DFT results

ωB97M-V//ωB97X-D3(BJ) run on product complex of Hf(N(CH₃)₂)4 + H₂O₂ → Hf(N(CH₃)₂)3(OOH) + HN(CH₃)₂ (gas-phase protolysis), calculated as a singlet (remark: not checked against measurements) finished: H(298 K) − ΣH(free reactants, 298 K) = -159.8 kJ/mol
ωB97M-V//ωB97X-D3(BJ) run on reactant complex of the gas-phase ligand exchange Ti(N(CH3)2)3Cp + Zn(C2H5)2 → Ti(N(CH3)2)2(C2H5)Cp + Zn(N(CH3)2)(C2H5), calculated as a singlet (remark: not checked against measurements) finished: H(298 K) − ΣH(free reactants, 298 K) = -41.4 kJ/mol
ωB97M-V//ωB97X-D3(BJ) run on gas-phase ligand-exchange intermediate (reactants RhF₆ + Al(C₂H₅)₃, products Rh(C₂H₅)F₅ + Al(C₂H₅)₂F), quartet, whose only reacting bonds are the old Rh-F and the new Al-F, off the path (remark: not checked against measurements) finished: H(298 K) − ΣH(free reactants, 298 K) = -617.0 kJ/mol
PBE0-D3(BJ)//ωB97X-D3(BJ) run on the product complex of the gas-phase ligand exchange Sb(N(CH3)2)3 + AlH3 → SbH(N(CH3)2)2 + AlH2(N(CH3)2), singlet (remark: not checked against measurements) finished: H(298 K) − ΣH(free reactants, 298 K) = -227.1 kJ/mol
PBE0-D3(BJ)//ωB97X-D3(BJ) run on product complex of the gas-phase ligand exchange Ni(tmeda)Cl2 + AlI3 → Ni(tmeda)ClI + AlClI2, triplet; tmeda: tetramethylethylenediamine (remark: not checked against measurements) finished: H(298 K) − ΣH(free reactants, 298 K) = -163.3 kJ/mol
PW6B95-D3(BJ)//ωB97X-D3(BJ) run on product complex of the gas-phase ligand exchange Ir(Me-amd)(CO)2 + SiH2Cl2 → IrCl(CO)2 + SiH2ClN(C(CH3)(NCH3))(CH3), singlet; Me-amd: N,N'-dimethylacetamidinate (remark: not checked against measurements) finished: H(298 K) − ΣH(free reactants, 298 K) = -73.1 kJ/mol
PBE0-D3(BJ)//ωB97X-D3(BJ) run on intermediate of the gas-phase ligand exchange TiHCpCl2 + BH3 → TiH2CpCl + BH2Cl, singlet state, old and new bonds both present (remark: not checked against measurements) finished: H(298 K) − ΣH(free reactants, 298 K) = -102.9 kJ/mol
PBE0-D3(BJ)//ωB97X-D3(BJ) run on reactant complex of the gas-phase abstraction Ru(dmbd)(CO)3 + Br → Ru(CH3C(CH2)C(CH2)CH2)(CO)3 + HBr, doublet; dmbd: 2,3-dimethylbutadiene (remark: not checked against measurements) finished: H(298 K) − ΣH(free reactants, 298 K) = -86.4 kJ/mol
PBE0-D3(BJ)//ωB97X-D3(BJ) run on product complex of the gas-phase abstraction Pt(MeCp)(CH3)3 + O → Pt(cyclo[C(CH2)CHCHCHCH])(CH3)3 + OH, S = 1 (remark: not checked against measurements) finished: H(298 K) − ΣH(free reactants, 298 K) = -67.3 kJ/mol
PW6B95-D3(BJ)//ωB97X-D3(BJ) run on product complex of the gas-phase ligand exchange Ir(acac)(cod) + TiCl4 → Ir(cod)Cl + Ti(acac)Cl3, singlet; acac: acetylacetonate, cod: 1,5-cyclooctadiene (remark: not checked against measurements) finished: H(298 K) − ΣH(free reactants, 298 K) = -121.6 kJ/mol
ωB97M-V//ωB97X-D3(BJ) run on reactant complex of the gas-phase abstraction Cu(P(CH3)3)Cp + O → Cu(P(CH2)(CH3)2)Cp + OH, S = 1 (remark: not checked against measurements) finished: H(298 K) − ΣH(free reactants, 298 K) = -137.8 kJ/mol
r²SCAN-D4//ωB97X-D3(BJ) run on pre-reaction complex of the gas-phase protolysis GaF₃ + (CH₃)₂NNH₂ → Ga(CH₃N(CH₃)NH)F₂ + HF, calculated as a singlet (remark: not checked against measurements) finished: H(298 K) − ΣH(free reactants, 298 K) = -184.0 kJ/mol